First-principles data

Y3PdAg2Al3 [P-62m, #189]
functional: DFT (r2SCAN)
density: 5.92 g/cm³
cohesive energy: 4.27 eV/atom
states at Fermi level: 0.653 per eV per atom

NaGa2F7 [I4/mmm, #139]
functional: DFT (r2SCAN)
density: 4.57 g/cm³
cohesive energy: 4.08 eV/atom

KPS3 [R3m]
functional: r2SCAN+rVV10
density: 1.98 g/cm³
energy above competing phases: 61 meV/atom
cohesive energy: 3.46 eV/atom

LiZr2N3 [R-3m, #166]
functional: DFT (r2SCAN)
density: 5.13 g/cm³